compound	space group	theory	volume [Å³ per atom]
orthorhombic Mo5Nb	Cmmm	GGA-PBEsol	16